compound, symmetry, case, theory, remark, result, measured
CsAgPbF₆, P312, -, HSE06 hybrid DFT, -, calculated E_g 3.48 eV, -
Ta2AuMg, P4/mmm, -, PET-OMat-S (machine-learned potential), -, bulk modulus B_0 123 GPa, -
MgSnO3, C2/m, -, DFT (PBEsol), without LO-TO splitting, highest Γ-point phonon frequency 679 cm^-1, -
chalcopyrite CuAlS2, I-42d, "+3% uniaxial strain along [001], other dimensions held", DFT (PBEsol), -, lowest zone-center optical phonon frequency (negative if imaginary) 83.69 cm^-1; mean electronic dielectric constant ε_∞ 6.932; directionally averaged long-wavelength refractive index 2.633; birefringence Δn (n_e − n_o) 0.021, "unstrained CuAlS2 (chalcopyrite, I-42d): refractive index = 2.4"